Compound  Symmetry  Method  Energy of formation [eV/atom]
ZrTiNi₄Te₆  Pm, monoclinic  r2SCAN+rVV10  -0.55